{"compound": "rhombohedral LaAlO3", "space_group": "R-3c", "system": "Ca on La's site next to Mg on Al's site", "method": "HSE06 hybrid DFT", "remark": "the host may rearrange around Ca_La–Mg_Al(+1); a level of Ca_La–Mg_Al may be missing", "(0/1+) thermodynamic transition level above the valence band edge [eV]": 0.32, "donor ionization energy (0/1+) [eV]": 5.14}
{"compound": "Ag2 Cd1 S1 Se3 Sn1", "space_group": "Cm, monoclinic", "system": "vanadium at the tin position", "method": "HSE06 hybrid DFT", "acceptor ionization energy (1-/0) [eV]": 0.53, "(1-/0) thermodynamic transition level below the conduction band edge [eV]": 0.29}
{"compound": "Cu4 P8 Si1", "space_group": "I41/a, tetragonal", "system": "V_P center, at (0.15, 0.48, 0.1), Wyckoff 16f", "method": "DD-RSH-CAM", "(2-/1-) thermodynamic transition level above the valence band edge [eV]": 1.32, "(2-/1-) thermodynamic transition level below the conduction band edge [eV]": 0.46, "(3-/2-) thermodynamic transition level above the valence band edge [eV]": 1.56, "(3-/2-) thermodynamic transition level below the conduction band edge [eV]": 0.22}
{"compound": "silver metasilicate (Ag2SiO3)", "space_group": "P212121, orthorhombic", "system": "V_O center, 4a (0.1, 0.94, 0.96)", "method": "DD-RSH-CAM", "remark": "further charges may be stable", "(0/2+) thermodynamic transition level above the valence band edge [eV]": 2.14, "(0/2+) thermodynamic transition level below the conduction band edge [eV]": 1.00}
{"compound": "Bi2 S1 Se2", "space_group": "R3m, rhombohedral", "system": "V_Se center, 3a (0, 0, 0.39)", "method": "HSE06 hybrid DFT", "remark": "further charges may be stable", "(0/2+) thermodynamic transition level above the valence band edge [eV]": 0.94, "(0/2+) thermodynamic transition level below the conduction band edge [eV]": 0.17}
{"compound": "yttrium orthosilicate (Y2SiO5)", "space_group": "P21/c, monoclinic", "system": "Fe_Y center, 4e site (0.03, 0.13, 0.23)", "method": "r2SCAN with HSE06 band edges", "(2+/3+) thermodynamic transition level above the valence band edge [eV]": 0.15, "(1+/2+) thermodynamic transition level above the valence band edge [eV]": 0.99}
{"compound": "indium phosphide (InP)", "system": "K_In center", "method": "HSE06 hybrid DFT", "(2-/1-) thermodynamic transition level above the valence band edge [eV]": 0.92, "(2-/1-) thermodynamic transition level below the conduction band edge [eV]": 0.49}
{"compound": "ternary skutterudite Rh2Ge3Se3", "space_group": "R-3", "system": "interstitial H", "method": "DD-RSH-CAM", "(1-/1+) thermodynamic transition level above the valence band edge [eV]": 0.13, "(1-/1+) thermodynamic transition level below the conduction band edge [eV]": 0.75}
{"compound": "Ge1 Mg1 Sb2", "space_group": "I-42d, tetragonal", "system": "As_Ge center", "method": "HSE06 hybrid DFT", "(0/1+) thermodynamic transition level above the valence band edge [eV]": 0.63, "donor ionization energy (0/1+) [eV]": 0.37}
{"compound": "HfSiO4", "space_group": "I41/amd", "system": "Al on Si's site next to La on Hf's site", "method": "HSE06 hybrid DFT", "remark": "the host may rearrange around Al_Si–La_Hf(+1); Al_Si–La_Hf can rearrange into a lower defect", "(0/1+) thermodynamic transition level above the valence band edge [eV]": 0.26, "donor ionization energy (0/1+) [eV]": 6.98}
{"compound": "Li1 O2 Rb5 Te1", "space_group": "P4/mmm, tetragonal", "system": "O_Te center", "method": "r2SCAN+rVV10 with HSE06 band edges", "(0/1+) thermodynamic transition level above the valence band edge [eV]": 0.61}
{"compound": "antimony selenide (Sb2Se3)", "space_group": "C2/m, monoclinic", "system": "Se_Sb center, site multiplicity 4, Wyckoff letter i, coordinates 0.11, 0, 0.45", "method": "DD-RSH-CAM", "(1-/1+) thermodynamic transition level above the valence band edge [eV]": 0.22, "(1-/1+) thermodynamic transition level below the conduction band edge [eV]": 0.51}
{"compound": "Sr2RhTaO6", "space_group": "I4/m", "system": "W on Ta's site", "method": "HSE06 hybrid DFT", "acceptor ionization energy (1-/0) [eV]": 2.54, "(1-/0) thermodynamic transition level below the conduction band edge [eV]": 0.48}
{"compound": "Cu2 Se3 Ti1", "space_group": "C2/m, monoclinic", "system": "Cu_Ti center", "method": "DD-RSH-CAM", "remark": "further charges may be stable", "(2-/1-) thermodynamic transition level above the valence band edge [eV]": 0.31, "(2-/1-) thermodynamic transition level below the conduction band edge [eV]": 0.63}
{"compound": "Mo1 S4 W1", "space_group": "Cmm2, orthorhombic", "system": "V_Mo center", "method": "HSE06 hybrid DFT", "remark": "further charges may be stable", "acceptor ionization energy (1-/0) [eV]": 0.50}
{"compound": "Mo2 Ru1 Se4", "space_group": "P-1, triclinic", "system": "Sb_Se center, site multiplicity 2, Wyckoff letter i, coordinates 0.12, 0.28, 0.88", "method": "HSE06 hybrid DFT", "acceptor ionization energy (1-/0) [eV]": 0.34, "(1-/0) thermodynamic transition level below the conduction band edge [eV]": 0.57}
{"compound": "K2Zn(H2P2O7)2·2H2O", "space_group": "P-1, triclinic", "system": "V_H center, site multiplicity 2, Wyckoff letter i, coordinates 0.45, 0.23, 0.43", "method": "HSE06 hybrid DFT", "(0/1+) thermodynamic transition level above the valence band edge [eV]": 1.44, "donor ionization energy (0/1+) [eV]": 5.70, "acceptor ionization energy (1-/0) [eV]": 1.72, "(1-/0) thermodynamic transition level below the conduction band edge [eV]": 5.42}
{"compound": "Ca7NbSi4O17F", "space_group": "Pc", "system": "O on F's site", "method": "r2SCAN with HSE06 band edges", "(0/1+) thermodynamic transition level above the valence band edge [eV]": 1.05, "donor ionization energy (0/1+) [eV]": 4.53, "acceptor ionization energy (1-/0) [eV]": 1.70, "(1-/0) thermodynamic transition level below the conduction band edge [eV]": 3.89}
{"compound": "As1 In2 P1", "space_group": "I-42d, tetragonal", "system": "V_In center", "method": "HSE06 hybrid DFT", "remark": "further charges may be stable", "(3-/1+) thermodynamic transition level above the valence band edge [eV]": 0.83, "(3-/1+) thermodynamic transition level below the conduction band edge [eV]": 0.08}
{"compound": "zinc thiogallate (ZnGa2S4)", "space_group": "P-42m, tetragonal", "system": "Ga_i center", "method": "r2SCAN with HSE06 band edges", "remark": "further charges may be stable", "(1+/3+) thermodynamic transition level above the valence band edge [eV]": 2.19, "(1+/3+) thermodynamic transition level below the conduction band edge [eV]": 0.98}
{"compound": "Cd1 Cu2 Ge1 Se2 Te2", "space_group": "Fmm2, orthorhombic", "system": "Sb_Ge center", "method": "HSE06 hybrid DFT", "(0/1+) thermodynamic transition level above the valence band edge [eV]": 0.45, "donor ionization energy (0/1+) [eV]": 0.16}
{"compound": "ferroelectric lithium niobate", "system": "Nb_Li center", "method": "r2SCAN with HSE06 band edges", "remark": "further charges may be stable", "(3+/4+) thermodynamic transition level above the valence band edge [eV]": 3.94, "(3+/4+) thermodynamic transition level below the conduction band edge [eV]": 1.09, "(2+/3+) thermodynamic transition level above the valence band edge [eV]": 3.99, "(2+/3+) thermodynamic transition level below the conduction band edge [eV]": 1.04}
{"compound": "kesterite copper magnesium tin selenide", "system": "Cu_Mg center", "method": "HSE06 hybrid DFT", "acceptor ionization energy (1-/0) [eV]": 0.25, "(1-/0) thermodynamic transition level below the conduction band edge [eV]": 0.72}
{"compound": "CeHf3O8", "space_group": "P-1", "system": "Ce vacancy", "method": "r2SCAN with HSE06 band edges", "(3+/4+) thermodynamic transition level above the valence band edge [eV]": 0.80, "(3+/4+) thermodynamic transition level below the conduction band edge [eV]": 3.12}